Calculated properties

According to N12-SX, CsRb3Ge2Cl6Br2 (Amm2) (remark: doubtful: it includes the strain energy of another functional's geometry) has a mixing energy relative to Cs2GeCl3Br and Rb2GeCl3Br in the I4mm structure of -0.992 meV/atom.
According to GGA-PBEsol, Cs3RbGe2Cl6Br2 (Amm2) (remark: doubtful: the cell and its end members may not have kept one structure) has a mixing energy relative to Cs2GeCl3Br and Rb2GeCl3Br in the I4mm structure of -0.137 meV/atom.